Within GGA-PBEsol, the (10-10) surface of BaMgCu2 (P63/mmc) (7.8 Å film) is found to have a surface energy of 0.99 J/m2.